First-principles data

r2SCAN on HSE06 geometries run on alpha-gallium nitride, Ge_{N} center, charge +2, spin 3/2, about C3v symmetry, nucleus: Ga with 4 N at 1.92 to 1.96 Å, 5.0 Å from the atom with the most spin, mean of 6 alike (remark: the sign means little, as η is near 1) finished: ⁶⁹Ga quadrupole coupling constant = -11.0 MHz